{"formula": "Nb2LiNaO6", "sg": "R3, rhombohedral", "case": "Mg atom occupying a Na lattice site, 1 in 4", "xc": "PET-OMat-S (machine-learned potential)", "energy of substitution [eV]": -1.13}
{"formula": "Ru2YSi2", "sg": "I4/mmm, tetragonal", "case": "Sb atom occupying a Si lattice site, 1 in 10", "xc": "PBEsol", "energy of substitution [eV]": 1.35}